Simulation summary

| Compound | Symmetry | Method | Width of the hyperbolic range of photon energy [eV] | Chroma C* | Lightness L* | Redness a* | Yellowness b* | Least plasma energy over polarisations [eV] |
|---|---|---|---|---|---|---|---|---|
| BaSnGe4 (barium tin germanide) | P6/mmm | r²SCAN | 1.17 | 1 | 87 | 1 | 1 | 2.91 |